Simulation summary

- MoO<sub>2</sub>(acac)2* → MoO(acac)2* + O* on Mo(110) with 24.0 B/nm² preadsorbed, 1.75 nm² cell, acac: acetylacetonate: RPBE//rev-vdW-DF2 (remark: a ligand has nearly left the adsorbed molecule; the barrier may be too high, as the path starts above the reactants' lowest state; the search may have missed a lower arrangement of the layer) barrier height from the adsorbed reactant to the transition state 1.52 eV
- AlH(dmap)* → AlH* + dmap* over the Al-terminated Ni<sub>2</sub>Al<sub>3</sub>(10-11) slab, dmap: 1-dimethylamino-2-propoxide: r²SCAN+rVV10//rev-vdW-DF2 (remark: the same calculation in rev-vdW-DF2 missed its lab check; DFT didn't follow the whole path) barrier height from the adsorbed reactant to the transition state 1.25 eV
- chd* → cyclo[CH<sub>2</sub>CHCHCHCHCH]* + H* over ruthenium (0001) precovered with 5.9 chlorine atoms per nm², 1.02 nm² cell, chd: 1,3-cyclohexadiene: optB88-vdW//rev-vdW-DF2 (remark: the same calculation in rev-vdW-DF2 missed its lab check on clean surfaces' barriers) barrier height from the adsorbed reactant to the transition state 0.24 eV, reverse reaction barrier with respect to separately adsorbed products 0.56 eV, E<sub>TS</sub>(covered) − E<sub>TS</sub>(clean), both relative to the gas phase 1.31 eV
- *IrF<sub>6</sub> → *IrF<sub>5</sub> + *F on Ir(111) predosed with boron to 21.3 atoms nm⁻², slab cell with a surface area of 1.03 nm²: rev-vdW-DF2 (remark: this method missed its lab check on clean surfaces' barriers; the surface itself rearranges; an adsorbed state may be short-lived; the search may have missed a lower arrangement of the layer) barrier height from the adsorbed reactant to the transition state 0.04 eV
- reaction Hf(cyclo[CCHCHCHCH])Cp(NH)Cl* → Hf(cyclo[CCHCHCHCH])Cp(NH)* + Cl* on Hf/N-terminated HfN(100): r²SCAN+rVV10//rev-vdW-DF2 (remark: the same calculation in rev-vdW-DF2 missed its lab check) barrier height from the adsorbed reactant to the transition state 0.94 eV
- reaction Rh(acac)(cod)* → Rh(acac)* + cod* on Rh(111) precovered with 10.2 H per nm², 1.57 nm² cell, acac: acetylacetonate, cod: 1,5-cyclooctadiene: r²SCAN+rVV10//rev-vdW-DF2 (remark: the same calculation in rev-vdW-DF2 missed its lab check on clean surfaces' barriers; only an estimate, as no saddle converged; the slab's lower magnetic state isn't used) barrier height from the adsorbed reactant to the transition state 2.13 eV, TS energy vs. gas-phase reactant -0.89 eV
- reaction Al(N(CH3)2)2* → Al(N(CH3)2)* + N(CH3)2* on Al/Cu-terminated θ-CuAl2(101): optB88-vdW//rev-vdW-DF2 (remark: the same calculation in rev-vdW-DF2 missed its lab check; the surface itself rearranges) barrier height from the adsorbed reactant to the transition state 0.38 eV
- the reaction AlClF2* → AlClF* + F* on Al/Ru-terminated RuAl(110): RPBE//rev-vdW-DF2 (remark: the top lies below the separated reactants or products) barrier height from the adsorbed reactant to the transition state 0.53 eV, TS energy vs. gas-phase reactant -0.64 eV